Simulation summary

When vacancy-mediated migration of Ti in NiAl (nickel monoaluminide) in #221 (substituting for Ni, as a complex with a vacant Ni site) is calculated with optB86b-vdW on r2SCAN geometries (remark: the same calculation in r2SCAN missed its lab check; an upper bound), the diffusion activation energy at constant vacancy concentration is 2.38 eV.